DFT results

gas-phase formation of Ta(SiCl3)I4 and HI from TaI5 and SiHCl3 by silylation | ωB97M-V//ωB97X-D3(BJ) (remark: not checked against measurements) | activation enthalpy at 298 K (from separated reactants, singlet path): 113.6 kJ/mol
homogeneous gas reaction in which RhCl3 oxidatively adds HBr to afford RhHBrCl3 | ωB97M-V//ωB97X-D3(BJ) (remark: this method missed its lab check on activation energies; a ground state's spin is unsure) | activation enthalpy at 298 K (from separated reactants, triplet path): 78.6 kJ/mol